DFT (PBEsol) gives rubidium manganese chromium sulfide (RbMn4CrS8) (Cm, no. 8) a magnetic moment per atom of 0.85 μ_B/atom.
r2SCAN+D3(BJ) predicts that Zr3S2Se3Te (Cm, no. 8) has an a of 14.30 angstrom, a b of 3.776 angstrom, a lattice parameter c of 8.972 angstrom, a ρ of 5.007 g/cm3, an avg. NN distance r_NN of 2.628 angstrom and a β angle of the conventional unit cell of 105.9 °.